First-principles data

aqueous conversion of [Sr(NO3)(H2O)8]⁺ (capped square antiprismatic, singlet, ligand bound by 1 O) to [Sr(NO3)(H2O)6]⁺ (dodecahedral, singlet, ligand bound by 2 O), balanced by liquid water; ligand, in any protonation state: nitrate
functional: PBE0-D3(BJ)/SMD//B3LYP-D4 with no outer waters
remark: not checked against measurements
standard ΔG at 25 °C: -16.6 kJ mol⁻¹

orthorhombic Ga2Mg5 [Ibam], r2SCAN cell and atomic positions, with b > a > c
functional: HSE06
ρλ along the a axis at constant λ: 16.6 ×10⁻¹⁶ Ω m²
b-axis ρ₀λ figure of merit in the constant-mean-free-path approximation: 14.7 ×10⁻¹⁶ Ω m²
resistivity–mean free path product for transport along c, constant-λ approximation: 16.9 ×10⁻¹⁶ Ω m²
product of bulk resistivity and electron mean free path ρ0λ (constant λ, conductivity averaged over directions): 16.0 ×10⁻¹⁶ Ω m²

Si dangling bond bonded to two C atoms and one N atom near the interface between nitrided SiO₂ and 4H-SiC(112̄0), 0.6 Å into the 4H-SiC from interface 2, total charge 0, reaction: Si• + H2 → Si-H + H
functional: LC-ωPBE
remark: one path at one site in one model; a doubtful saddle; no saddle lies above both ends; the same calculation in HSE06 missed its lab check
apparent reaction barrier measured from the isolated neutral dangling bond and gaseous H2: 0.87 eV

heavily iodine-doped β-Ga2O3 (C2/m) with dopants occupying 2.78% of the oxygen sites (1.6×10²¹ atoms/cm³), periodic array of neutral dopants, site beside 3 Ga (1 of them tetrahedral), at the undoped r2SCAN lattice, no spin-orbit coupling
functional: HSE06 on r²SCAN geometries
remark: not checked against measurements; forms that distort the whole host were lower
EF − EC (rigid-band approximation, undoped host at the same electron concentration): 1.371 eV
rigid-band DOS at EF of the host at the same n-type carrier concentration: 2.2e+21 per eV per cm³